Calculated properties

[VASP (PBEsol with hybrid band edges)] as-grown Si:Ga (Ga concentration 10^19 cm⁻³, growth at 1000 °C) (remark: in holes, at the solubility limit): log10 of the maximum achievable doping in cm⁻³ = 19.69
[our DFT code (r2SCAN)] ZnTe doped to 10^19.3 cm⁻³ with phosphorus and grown at 1000 °C with the anion chemical potential a fraction 0.3 of the way from the anion-poor to the anion-rich limit (remark: in holes, at the solubility limit): log10 of the maximum achievable doping in cm⁻³ = 20.36
[HSE (33% exact exchange) defect energies in mass action] ZnTe doped to 10^17.5 cm⁻³ with arsenic and grown at 920 °C with the anion chemical potential a fraction 0.38 of the way from the anion-poor to the anion-rich limit (remark: in holes, at the solubility limit): log10 of the maximum achievable doping in cm⁻³ = 19.42
[HSE (25% exact exchange in Si, 33% in Ge) defect energies in mass action] as-grown Ge:Ga (Ga concentration 10^20.08 cm⁻³, growth at 800 °C) (remark: in holes, at the solubility limit): log10 of the maximum achievable doping in cm⁻³ = 20.64